Crystal & Theory & Remark & ΔE$_{ads}$ (negative for stable adsorption) [eV] & Reaction energy of formation from solid iridium, gaseous H$_{2}$O and gaseous H$_{2}$ [eV] \\
\hline
IrO$_{3}$* on Ir(111) & RPBE//rev-vdW-DF2 & the same calculation in rev-vdW-DF2 missed its lab check & -1.93 & 4.04 \\